First-principles data

When BeLiNaF₄ (space group Pnma, no. 62) is calculated with hybrid DFT (HSE06), the calculated least direct gap is 9.97 eV and the calculated band gap with spin-orbit coupling is 9.97 eV. When Ti₃MnS₆ (space group P3̄1c, no. 163) is calculated with hybrid DFT (HSE06), the calculated least direct gap is 0.58 eV. When ZnGa2TeO6 (space group C2/c) is calculated with hybrid DFT (HSE06), the calculated least direct gap is 4.19 eV, the calculated band gap with spin-orbit coupling is 4.13 eV and the calculated least direct gap with spin-orbit coupling is 4.15 eV. We ran hybrid DFT (HSE06) on Li₂ZrP₂O₈ (space group P3̄, no. 147) and found that its calculated least direct gap is 5.71 eV and its calculated band gap with spin-orbit coupling is 5.66 eV. When AlSr₃SbO₇ (space group I4mm, no. 107) is calculated with hybrid DFT (HSE06), the calculated least direct gap is 3.45 eV, the calculated band gap with spin-orbit coupling is 2.87 eV and the calculated least direct gap with spin-orbit coupling is 3.44 eV. When Ca2LaCu2GaO7 (space group P1) is calculated with hybrid DFT (HSE06), the calculated least direct gap is 3.06 eV. When ZrLaKO₄ (space group P4̄2₁m, no. 113) is calculated with DFT (r2SCAN), the calculated least direct gap is 4.22 eV. We ran hybrid DFT (HSE06) on NbTaO₅ (space group Cc, no. 9) and found that its calculated least direct gap is 4.31 eV, its calculated band gap with spin-orbit coupling is 4.31 eV and its calculated least direct gap with spin-orbit coupling is 4.31 eV. We ran r²SCAN+U+rVV10 on CdCuCl₄ (space group C2/c, no. 15) and found that its calculated least direct gap is 1.64 eV. When V₂PaTl₃Te₆ (space group C2/m, no. 12) is calculated with hybrid DFT (HSE06), the calculated least direct gap is 1.37 eV. When C₈H₄ClNO₂ (space group Pna2₁, no. 33) is calculated with hybrid DFT (HSE06), the calculated least direct gap is 2.63 eV and the calculated band gap with spin-orbit coupling is 2.63 eV. When CO₂ (space group P4₂/mnm, no. 136) is calculated with hybrid DFT (HSE06), the calculated least direct gap is 8.95 eV and the calculated band gap with spin-orbit coupling is 8.43 eV. When YGdCs₂Te₄ (space group P3̄m1, no. 164) is calculated with r²SCAN+rVV10, the calculated least direct gap is 1.62 eV and the calculated band gap with spin-orbit coupling is 1.35 eV. When BaMo2O5(SeO3)2 (space group Cmc21) is calculated with hybrid DFT (HSE06), the calculated least direct gap is 3.93 eV and the calculated band gap with spin-orbit coupling is 3.88 eV. When MnMg₃I₈ (space group R3̄m, no. 166) is calculated with r²SCAN+U+rVV10, the calculated least direct gap is 3.31 eV and the calculated band gap with spin-orbit coupling is 3.24 eV. We ran hybrid DFT (HSE06) on MgNa₂S₂ (space group Ibam, no. 72) and found that its calculated least direct gap is 3.81 eV and its calculated band gap with spin-orbit coupling is 3.81 eV. We ran r²SCAN+U on Na2CuP2O7 (space group P21/c) and found that its calculated least direct gap is 2.73 eV. We ran hybrid DFT (HSE06) on Mg2MnO4 (space group Cmmm) and found that its calculated least direct gap is 4.41 eV. When Rb₄BrCl₃ (space group Cmmm, no. 65) is calculated with hybrid DFT (HSE06), the calculated least direct gap is 5.89 eV, the calculated band gap with spin-orbit coupling is 5.77 eV and the calculated least direct gap with spin-orbit coupling is 5.77 eV. When CaPb2SnS4 (space group P2/m) is calculated with hybrid DFT (HSE06), the calculated least direct gap is 0.48 eV, the calculated band gap with spin-orbit coupling is 0.06 eV and the calculated least direct gap with spin-orbit coupling is 0.12 eV. When Cd3(PO4)2 (space group P21/c) is calculated with hybrid DFT (HSE06), the calculated least direct gap is 4.60 eV and the calculated band gap with spin-orbit coupling is 4.06 eV. We ran hybrid DFT (HSE06) on UGeTe4 (space group Cmc21) and found that its calculated least direct gap is 1.28 eV. When NiF₄ (space group C2/m, no. 12) is calculated with hybrid DFT (HSE06), the calculated least direct gap is 5.32 eV. When SnMnLi₂S₄ (space group Pc, no. 7) is calculated with hybrid DFT (HSE06), the calculated least direct gap is 3.18 eV and the calculated band gap with spin-orbit coupling is 3.18 eV.